First-principles data

Formula	System	Functional	Greatest force pulling the Co back [eV/Å]	Rise of the Co at the greatest force [Å]	Angle of its flight from the normal (as the Co comes clear) [degrees]	Kinetic energy of its lateral motion (as the Co comes clear) [eV]	Kinetic energy of the slab (as the Co comes clear) [eV]	Largest displacement in the slab (as the Co comes clear) [Å]
clean Co(0001)	recoil ejection of Co from the surface, Co recoil of 8.514 eV, one trajectory, polar 50° from the outward normal, azimuth random among open directions, the Co being the highest atom with 9 bonds to surface Co atoms, 0.63 nm² cell, 0 K	r2SCAN molecular dynamics	1.98	2.24	69	1.29	0.62	0.31